Simulation summary

According to r2SCAN, In3Pt4La2Si (P-4m2) has an absorption of a small sphere in water (400 to 700 nm) of 23 μm²/μm³ and an absorption of a small sphere in water (700 to 1350 nm) of 6.4 μm²/μm³.
At the r2SCAN level, NbK2O2F3 (Pnma) shows an elastic constant (C11) of 55.3 GPa, an elastic constant (C12) of 21.5 GPa, an elastic constant (C13) of 13.7 GPa, an elastic constant (C22) of 92.1 GPa, an elastic constant (C23) of 28.3 GPa and an elastic constant (C33) of 73.2 GPa.
According to r2SCAN, PdIrCaSi2 (I-4m2) has a mean Bader charge (Ca) of 1.42 e, a mean Bader charge (Ir) of -1.55 e, a mean Bader charge (Pd) of -0.76 e and a mean Bader charge (Si) of 0.45 e.
According to r2SCAN, Rb3TeO3F3 (R3) has a volume of 19.1 Å³ per atom.
At the r2SCAN level, ZnNi4Y (P-6m2) shows a hydrostatic bulk modulus of 149 GPa.
According to r2SCAN, tantalum dihydride (Fm-3m) has an absorption of a small sphere in water (400 to 700 nm) of 16 μm²/μm³ and an absorption of a small sphere in water (700 to 1350 nm) of 7.2 μm²/μm³.
According to r2SCAN+rVV10, ordered Cs0.5K0.5InI4 (R-3) has a nearest neighbours (In–I) of 2.72 Å, a nearest neighbours (K–I) of 3.48 Å and a nearest neighbours (Cs–I) of 4.10 Å.
According to r2SCAN, Sn4Rh3NiBa2 (P-4m2) has a field gradient Vzz (Ba) of 1.86 ×10²¹ V/m², a field gradient's asymmetry (Ba) of 0.10, a quadrupole coupling size (Ba) of 10.6 MHz, a highest NQR line (Ba) of 5.33 MHz, a field gradient Vzz (Ni) of 0.99 ×10²¹ V/m² and a field gradient's asymmetry (Ni) of 0.00.
According to r2SCAN, Na6OTe2 (P-3m1) has an energy of formation of -1.18 eV per atom.
According to r2SCAN+rVV10 shifted to the HSE06 gap, C19H13IN2O2 (P21) has an onset of direct absorption at 1 per μm of 3.46 eV, a computed onset above band gap of 0.00 eV, an onset of direct absorption at 10 per μm of 3.51 eV, a direct absorption at 589 nm of 0.00 per μm and an efficiency of an ideal solar cell 0.5 μm thick by direct absorption of 1.0 %.
At the r2SCAN shifted to the HSE06 gap level, barium molybdate(VI) (P21/m) shows an onset of direct absorption at 1 per μm of 5.63 eV, a computed onset above band gap of 0.03 eV, an onset of direct absorption at 10 per μm of 5.82 eV, a direct absorption at 589 nm of 0.00 per μm and an efficiency of an ideal solar cell 0.5 μm thick by direct absorption of 0.0 %.
According to r2SCAN+rVV10, Bi2AlLa (P6/mmm) has an absorption of a small sphere in water (400 to 700 nm) of 14 μm²/μm³ and an absorption of a small sphere in water (700 to 1350 nm) of 4.8 μm²/μm³.
At the r2SCAN+U level, MnYbNaO3 (Cmcm) shows a mean electron mass of 45.00 electron masses.
According to r2SCAN, WNb15 (Cmmm) has a reflectance (450 nm) of 58 %, a reflectance (550 nm) of 55 %, a reflectance (633 nm) of 56 % and a reflectance (650 nm) of 56 %.
According to r2SCAN, calcium thiosilicate (P21/m) has an energy of formation of -1.72 eV per atom.
At the r2SCAN+rVV10 level, BiY4S2 (Cmcm) (remark: metallic, and in good metals electrons carry most of the heat) shows a bulk over shear modulus of 1.99, a longitudinal sound speed of 4.75 km/s, a transverse sound speed of 2.60 km/s, a mean sound speed of 2.90 km/s, a Debye temperature of 295 K and a minimum lattice thermal conductivity of 0.65 W/(m K).
According to r2SCAN, Tl3Pr5 (I4/mcm) has a plasma frequency of 1.94 eV, a rms Fermi velocity of 2.60 ×10⁵ m/s, a resistivity times mean free path of 39.0 ×10⁻¹⁶ Ω m², a lowest plasma frequency of 1.41 eV, a highest plasma frequency of 2.69 eV and a resistivity times mean free path along best axis of 23.9 ×10⁻¹⁶ Ω m².
At the r2SCAN level, ordered SrMg0.5Zn1.5Cu2 (P-4m2) shows an electrons per atom (filled shells, Cu 3d) of 9.9, a band centre from the Fermi level (filled shells, Cu 3d) of -3.03 eV, an electrons per atom (filled shells, Zn 3d) of 10 and a band centre from the Fermi level (filled shells, Zn 3d) of -7.35 eV.
At the r2SCAN level, MnNiPd2 (P4/mmm) shows a computed band gap of 0.00 eV.
According to r2SCAN, Pd2CaB (P6222) has an absorption of a small sphere in water (400 to 700 nm) of 24 μm²/μm³ and an absorption of a small sphere in water (700 to 1350 nm) of 6.0 μm²/μm³.
According to r2SCAN+rVV10 shifted to the HSE06 gap, PdCs2Se2 (Immm) has a computed onset above band gap of 0.68 eV, an onset of direct absorption at 10 per μm of 2.94 eV, a direct absorption at 589 nm of 0.00 per μm and an efficiency of an ideal solar cell 0.5 μm thick by direct absorption of 8.0 %.
According to r2SCAN, KGaSi (P-6m2) has a bulk modulus of 37 GPa.
According to r2SCAN+rVV10, Bi2Ag2Ba (P4/nmm) has an electrons per atom (filled shells, Ba 5p) of 6.0, a band centre from the Fermi level (filled shells, Ba 5p) of -13.96 eV, an electrons per atom (filled shells, Ag 4d) of 9.9, a band centre from the Fermi level (filled shells, Ag 4d) of -4.81 eV, an electrons per atom (filled shells, Bi 6s) of 1.9 and a band centre from the Fermi level (filled shells, Bi 6s) of -10.95 eV.
At the r2SCAN+rVV10 level, Cs4La3NpS8 (R-3m) shows an electrons per atom (filled shells, Np 5f) of 4.2, a band centre from the valence band top (filled shells, Np 5f) of -0.33 eV, an electrons per atom (filled shells, S 3p) of 4.9 and a band centre from the valence band top (filled shells, S 3p) of -2.63 eV.
According to r2SCAN, AlRuMnMo (F-43m) has a reflectance (450 nm) of 56 %, a reflectance (550 nm) of 55 %, a reflectance (633 nm) of 58 % and a reflectance (650 nm) of 57 %.
At the r2SCAN level, Zr2NiSi2 (C2/m) shows a bulk modulus of 164 GPa.
At the r2SCAN+rVV10 level, Bi2Sc3As (Fddd) shows a states at Fermi level with spin-orbit coupling of 0.17 per eV per atom.
At the r2SCAN level, Ta5VSn2 (P-4m2) shows an electrons per atom (filled shells, Ta 5d) of 4.1, a band centre from the Fermi level (filled shells, Ta 5d) of -1.99 eV, an electrons per atom (filled shells, V 3d) of 3.9, a band centre from the Fermi level (filled shells, V 3d) of -1.42 eV, an electrons per atom (filled shells, Sn 5s) of 1.2 and a band centre from the Fermi level (filled shells, Sn 5s) of -8.66 eV.
At the r2SCAN level, Mg3Ru2PtSn3 (P-62m) shows a permittivity at 633 nm (ε1) of 1.7 and a permittivity at 633 nm (ε2) of 14.
At the r2SCAN level, ordered PtGa0.75Al0.25 (R3) (remark: metallic, and in good metals electrons carry most of the heat) shows a bulk over shear modulus of 2.93, a longitudinal sound speed of 4.48 km/s, a transverse sound speed of 2.17 km/s, a mean sound speed of 2.44 km/s, a Debye temperature of 296 K and a minimum lattice thermal conductivity of 0.82 W/(m K).
At the r2SCAN+rVV10 level, ZrTiTe4 (C2/m) shows a wavelength (dip in reflectance) of 520 nm and a reflectance (dip in reflectance) of 30 %.
According to r2SCAN with spin–orbit coupling, ThGaKBr6 (P-31c) has a valence spin splitting of 0.00 meV, a valence spin splitting coefficient α of 0.00 eV Å, a conduction spin splitting of 0.00 meV and a conduction spin splitting coefficient α of 0.00 eV Å.